compound	space group	system	method	PKA kinetic energy at t = 271.33 fs [eV]
cubic C	Fd-3m	C PKA, primary knock-on atom with 4 bonds to C, given 39.1 eV of kinetic energy along [-1 -0.52 -0.09], 43° from head-on with a bonded neighbor, aimed 0.8 Å wide of the C atom 2.4 Å ahead, one 184-atom simulation at 0 K	r2SCAN molecular dynamics	0.17